According to r2SCAN+rVV10, HfCp2Cl2 adsorbed on Co(0001), with a full layer of H in fcc hollows (coverage 1.19 × 10¹⁴ cm⁻², molecular state) has a min. nonbonded d(H···Co), H in adsorbate, Co in surface of 2.97 Å, a largest change in Hf-Cl bond length on adsorption of 0.019 Å and a largest change in Hf-C bond length on adsorption of -0.012 Å.